Na₄P₂Se₆ (C2/m) was studied in r2SCAN+rVV10, where its energy above hull equals 0.0 meV/atom, its cohesive energy equals 3.16 eV/atom and its density equals 3.43 g/cm³.

Within r2SCAN+U, CuMn₂O₄ (I4₁/amd) is found to have an interband ε2 (3 eV) of 1.9 and an interband ε2 (5 eV) of 4.0.

Ti₂AuC (Cmcm) was studied in r2SCAN, where its elastic constant (C11) equals 322 GPa, its elastic constant (C12) equals 89.6 GPa, its elastic constant (C13) equals 104 GPa, its elastic constant (C22) equals 255 GPa, its elastic constant (C23) equals 159 GPa and its elastic constant (C33) equals 322 GPa.

NaCuIn₂Te₄ (I4̄) was studied in r2SCAN+rVV10, where its mean Bader basin volume (Na) equals 10.3 Å³, its mean Bader basin volume (Cu) equals 17.7 Å³, its mean Bader basin volume (In) equals 25.4 Å³ and its mean Bader basin volume (Te) equals 47.1 Å³.